initially clean NbN(100) after O-for-N substitution at 5.2 nm⁻², removal of one surface atom as NbO(g), 0.78 nm² surface cell
functional: RPBE//r²SCAN+rVV10
remark: not checked against measurements; an upper bound; the slab may be too thin
ΔE$_{removal}$ at the most favorable site found, with any ligands drawn from the surface: 6.04 eV

Ge(100)-(2×1):Cl (one Cl per dimer atom) with 3.1 O per nm² adsorbed, removal of one surface atom as GeO(g), 1.28 nm² surface cell
functional: RPBE//r²SCAN+rVV10
remark: not checked against measurements; a rebuilt layer, which a real surface needn't reach; an upper bound
ΔE$_{removal}$ at the most favorable site found, with any ligands drawn from the surface: 1.91 eV

diamond(100)-(2×1) surface with H on both atoms of every dimer, one each, following adsorption of 1.0 HCl per nm², removal of one surface atom as CH2(g), 1.01 nm² surface cell
functional: HSE06//r²SCAN+rVV10
remark: not checked against measurements; a rebuilt layer, which a real surface needn't reach; an upper bound
ΔE$_{removal}$ at the most favorable site found, with any ligands drawn from the surface: 6.16 eV

initially bare cubic TaN(100), after replacing 2.6 N per nm² by 3 Cl each, removal of one surface atom as TaCl5(g), 0.77 nm² surface cell
functional: rev-vdW-DF2//r²SCAN+rVV10
remark: not checked against measurements; an upper bound; r2SCAN+rVV10's magnetism here may be an artefact; the starting surface has a lower form
ΔE$_{removal}$ at the most favorable site found, with any ligands drawn from the surface: 6.14 eV

β-Si$_{3}$N$_{4}$(10$\bar{1}$0) after exchange of 1.5 N/nm² for Br at a Br:N ratio of 3:1, starting from the bare surface, removal of one surface atom as SiBr4(g), 1.32 nm² surface cell
functional: r²SCAN+rVV10
remark: not checked against measurements; a rebuilt layer, which a real surface needn't reach; an upper bound
ΔE$_{removal}$ at the most favorable site found, with any ligands drawn from the surface: 9.12 eV

fluorinated anatase TiO2(101), with 5.2 terminal F and 5.2 bridging F per nm², after adsorbing 5.2 HF per nm², removal of one surface atom as H2O(g), 1.16 nm² surface cell
functional: RPBE//r²SCAN+rVV10
remark: not checked against measurements; a rebuilt layer, which a real surface needn't reach; an upper bound
ΔE$_{removal}$ at the most favorable site found, with any ligands drawn from the surface: 1.22 eV

initially clean Pd(111) after adsorption of 15.3 Br atoms per nm², removal of one surface atom as Pd(g), 0.79 nm² surface cell
functional: RPBE//r²SCAN+rVV10
remark: not checked against measurements; a rebuilt layer, which a real surface needn't reach; an upper bound; its electronic state is in doubt; r2SCAN+rVV10's magnetism here may be an artefact
ΔE$_{removal}$ at the most favorable site found, with any ligands drawn from the surface: 3.28 eV

initially bare Ta(110), after adsorbing 4.3 Cl per nm², removal of one surface atom as TaCl3(g), 0.92 nm² cell
functional: RPBE//r²SCAN+rVV10
remark: not checked against measurements; an upper bound
ΔE$_{removal}$ at the most favorable site found, with any ligands drawn from the surface: 7.14 eV

initially clean Rh(100) after adsorption of 7.0 S atoms per nm², removal of one surface atom as Rh(g), 1.15 nm² surface cell
functional: RPBE//r²SCAN+rVV10
remark: not checked against measurements; an upper bound; its electronic state is in doubt; r2SCAN+rVV10's magnetism here may be an artefact
ΔE$_{removal}$ at the most favorable site found, with any ligands drawn from the surface: 6.11 eV

Si$_{0.5}$Ge$_{0.5}$(100)-(2×1), one H per dimer atom, with 3.3 HCl nm⁻² adsorbed, removal of one surface atom as GeH2(g), 1.23 nm² surface cell
functional: r²SCAN+rVV10
remark: not checked against measurements; a rebuilt layer, which a real surface needn't reach; an upper bound; one random arrangement of the alloy
ΔE$_{removal}$ at the most favorable site found, with any ligands drawn from the surface: 3.07 eV

initially unpassivated 4H-SiC(11$\bar{2}$0) with 14.9 nm⁻² adsorbed S, removal of one surface atom as CS2(g), 1.07 nm² surface cell
functional: RPBE//r²SCAN+rVV10
remark: not checked against measurements; a rebuilt layer, which a real surface needn't reach; an upper bound
ΔE$_{removal}$ at the most favorable site found, with any ligands drawn from the surface: 1.85 eV

initially bare hexagonal La2O3(0001), after adsorbing 7.5 HCl per nm², removal of one surface atom as H2O(g), 1.20 nm² cell
functional: RPBE//r²SCAN+rVV10
remark: not checked against measurements; a rebuilt layer, which a real surface needn't reach; an upper bound
ΔE$_{removal}$ at the most favorable site found, with any ligands drawn from the surface: 1.16 eV

initially clean Au(111) after adsorption of 13.7 F atoms per nm², removal of one surface atom as AuF3(g), 0.87 nm² surface cell
functional: r²SCAN+rVV10
remark: not checked against measurements; a rebuilt layer, which a real surface needn't reach; an upper bound
ΔE$_{removal}$ at the most favorable site found, with any ligands drawn from the surface: 3.17 eV

Si(111) slab with F surface coverage of 2.6 atoms per square nanometre, built from the bare (2×2) surface with adatoms and rest atoms, removal of one surface atom as SiF(g), 1.53 nm² surface cell
functional: rev-vdW-DF2//r²SCAN+rVV10
remark: not checked against measurements; a rebuilt layer, which a real surface needn't reach; an upper bound
ΔE$_{removal}$ at the most favorable site found, with any ligands drawn from the surface: 4.59 eV

tetragonal SrTiO$_{3}$(001) in a reconstructed, hydroxylated SrO-terminated form with OH shared between two Sr and lattice OH, after adsorption of 3.3 HCl nm⁻², removal of one surface atom as H2O(g), 1.21 nm² surface cell
functional: RPBE//r²SCAN+rVV10
remark: not checked against measurements; a rebuilt layer, which a real surface needn't reach; an upper bound
ΔE$_{removal}$ at the most favorable site found, with any ligands drawn from the surface: 0.31 eV

initially bare Co(0001), after adsorbing 6.3 Cl per nm², removal of one surface atom as CoCl2(g), 0.63 nm² cell
functional: r²SCAN+rVV10
remark: not checked against measurements; an upper bound
ΔE$_{removal}$ at the most favorable site found, with any ligands drawn from the surface: 5.63 eV

otherwise bare NiSi(010) slab (Pnma, with b the smallest lattice parameter) carrying 10.6 O adatoms per nm², removal of one surface atom as SiO(g), 1.13 nm² surface cell
functional: RPBE//r²SCAN+rVV10
remark: not checked against measurements; a rebuilt layer, which a real surface needn't reach; an upper bound; the starting surface has a lower form
ΔE$_{removal}$ at the most favorable site found, with any ligands drawn from the surface: 3.45 eV

F-adsorbed InP(110) (θ = 2.7 F/nm², initially adsorbate-free surface), removal of one surface atom as InF3(g), 1.47 nm² surface cell
functional: r²SCAN+rVV10
remark: not checked against measurements; a rebuilt layer, which a real surface needn't reach; an upper bound
ΔE$_{removal}$ at the most favorable site found, with any ligands drawn from the surface: 6.01 eV

initially clean Ag(111) after adsorption of 13.9 O atoms per nm², removal of one surface atom as Ag(g), 0.86 nm² surface cell
functional: rev-vdW-DF2//r²SCAN+rVV10
remark: not checked against measurements; a rebuilt layer, which a real surface needn't reach; an upper bound
ΔE$_{removal}$ at the most favorable site found, with any ligands drawn from the surface: 3.10 eV

α-quartz SiO2(10-10) with 7.6 vicinal silanols per nm², after adsorbing 1.5 HF per nm², removal of one surface atom as H2O(g), 1.31 nm² cell
functional: r²SCAN+rVV10
remark: not checked against measurements; an upper bound
ΔE$_{removal}$ at the most favorable site found, with any ligands drawn from the surface: 0.65 eV

rearranged form of bare C54-TiSi$_{2}$(001), after adsorbing 11.5 N per nm², removal of one surface atom as Ti(g), 1.57 nm² surface cell
functional: RPBE//r²SCAN+rVV10
remark: not checked against measurements; a rebuilt layer, which a real surface needn't reach; an upper bound
ΔE$_{removal}$ at the most favorable site found, with any ligands drawn from the surface: 6.15 eV

fluorinated MgO(111) (13.1 bridging F nm⁻²) with 4.4 HF nm⁻² adsorbed, removal of one surface atom as MgF2(g), 0.92 nm² surface cell
functional: r²SCAN+rVV10
remark: not checked against measurements; a rebuilt layer, which a real surface needn't reach; an upper bound
ΔE$_{removal}$ at the most favorable site found, with any ligands drawn from the surface: 5.21 eV

Cl-adsorbed In$_{0.5}$Ga$_{0.5}$As(110) (θ = 2.7 Cl/nm², initially adsorbate-free surface), removal of one surface atom as InCl(g), 1.46 nm² surface cell
functional: r²SCAN+rVV10
remark: not checked against measurements; a rebuilt layer, which a real surface needn't reach; an upper bound; the alloy is an ordered stand-in
ΔE$_{removal}$ at the most favorable site found, with any ligands drawn from the surface: 2.59 eV

O-adsorbed GaAs(110) (θ = 26.6 O/nm², initially adsorbate-free surface), removal of one surface atom as Ga(g), 1.35 nm² surface cell
functional: RPBE//r²SCAN+rVV10
remark: not checked against measurements; a rebuilt layer, which a real surface needn't reach; an upper bound
ΔE$_{removal}$ at the most favorable site found, with any ligands drawn from the surface: 5.98 eV

SnO$_{2}$(110) (rutile), originally bare, carrying 4.7 adsorbed H per nm², removal of one surface atom as H2O(g), 1.29 nm² surface cell
functional: HSE06//r²SCAN+rVV10
remark: not checked against measurements; a rebuilt layer, which a real surface needn't reach; an upper bound; electrons probably enter the slab's conduction band, so it's sensitive to the cell and method; its electronic state is in doubt; sensitive to the slab's thickness
ΔE$_{removal}$ at the most favorable site found, with any ligands drawn from the surface: 1.25 eV

initially bare a-InGaZnO$_{4}$ after replacement of 7.7 O/nm² with Cl (2 Cl per O replaced), removal of one surface atom as ZnCl2(g), 1.16 nm² surface cell
functional: r²SCAN+rVV10
remark: not checked against measurements; a rebuilt layer, which a real surface needn't reach; an upper bound; one patch of a glass that a learned potential made
ΔE$_{removal}$ at the most favorable site found, with any ligands drawn from the surface: 1.66 eV

OH/H$_{2}$O-terminated AlN(0001) (3:1, one ligand on every top Al) after OH-to-Br exchange at 9.0 sites/nm², removal of one surface atom as AlBr3(g), 1.00 nm² surface cell
functional: rev-vdW-DF2//r²SCAN+rVV10
remark: not checked against measurements; a rebuilt layer, which a real surface needn't reach; an upper bound; the polar slab has an unscreened field; the starting surface has a lower form
ΔE$_{removal}$ at the most favorable site found, with any ligands drawn from the surface: 2.71 eV

GaN(0001), with three F for every four top Ga atoms, after replacing 1.9 N per nm² by 3 F each, removal of one surface atom as GaF3(g), 1.05 nm² cell
functional: RPBE//r²SCAN+rVV10
remark: not checked against measurements; an upper bound; the polar slab has an unscreened field
ΔE$_{removal}$ at the most favorable site found, with any ligands drawn from the surface: 2.50 eV

hydroxylated monoclinic ZrO$_{2}$(001) with 7.5 μ-OH per nm², after adsorbing 3.7 HF/nm², removal of one surface atom as H2O(g), 1.07 nm² surface cell
functional: r²SCAN+rVV10
remark: not checked against measurements; an upper bound
ΔE$_{removal}$ at the most favorable site found, with any ligands drawn from the surface: 1.32 eV

initially clean Nb(110) after adsorption of 4.3 I atoms per nm², removal of one surface atom as NbI3(g), 0.92 nm² surface cell
functional: rev-vdW-DF2//r²SCAN+rVV10
remark: not checked against measurements; an upper bound
ΔE$_{removal}$ at the most favorable site found, with any ligands drawn from the surface: 9.82 eV

initially clean Mo(100) after adsorption of 1.3 H atoms per nm², removal of one surface atom as Mo(g), 0.79 nm² surface cell
functional: RPBE//r²SCAN+rVV10
remark: not checked against measurements; an upper bound; r2SCAN+rVV10's magnetism here may be an artefact
ΔE$_{removal}$ at the most favorable site found, with any ligands drawn from the surface: 5.95 eV